Computed values

When Na interstitial near the Si4O5N2–Si(001) interface (1.4 Å into the amorphous Si4O5N2 from interface 2, bonded to 6 O at charge +1) is calculated with HSE06 (remark: one site in one model; shallow levels aren't counted), the stable charge state throughout the Si band gap is 1 e.
We ran r2SCAN on a Si dangling bond (backed by two Si and one O) with added F near the interface of HfO2/SiO2 on Si(001) (model 2) (0.6 Å deep in Si, interface 1, top SiO2/Si(001) interface) (remark: one site in one model; shallow levels aren't counted; a lower structure may be missing) and found that its stable charge state throughout the Si band gap is 0.00 e.